DFT results

Crystal, Space group, Method, Result
AgMgRbSe2, Cmme, r²SCAN + SOC, spin-splitting energy ΔE (VB) 0.00 meV; valence-band spin-splitting coefficient α 0.00 eV Å; conduction band spin-splitting energy 0.00 meV; linear spin-splitting coefficient of the conduction band 0.00 eV Å
Ag2F6Ir, P42/mnm, r2SCAN meta-GGA, Curie-Weiss temperature θCW -2.1 K
P4Ti, C2/c, r2SCAN meta-GGA, "electron occupation of the 3d subshell per titanium atom 3.0; titanium 3d band centre (filled states only, Fermi level at zero) -1.94 eV; electron occupation of the 3p subshell per phosphorus atom 3.5; phosphorus 3p band centre (filled states only, Fermi level at zero) -4.67 eV"
Co2PtSe4, Fd-3m, r2SCAN meta-GGA, imaginary part of the interband dielectric function at 3 eV 11; imaginary part of the interband dielectric function at 5 eV 3.1
K2SiH2F4, C2/m, r2SCAN meta-GGA, electron effective mass 1.40 mₑ
As3AuCa2Cu4, P-4m2, r2SCAN meta-GGA, real part of the dielectric constant at a wavelength of 633 nm -1.7; imaginary part of the dielectric constant at a wavelength of 633 nm 15
AgBr4CoNa, I-4, r²SCAN+U+rVV10, Br quadrupolar coupling constant CQ (absolute value) 103 MHz; frequency of the uppermost Br NQR line 58.7 MHz
Fe2O14P4Sr, P-1, r²SCAN+U, logarithmic derivative of the magnetic moment with respect to volume 0.00; K 69.3 GPa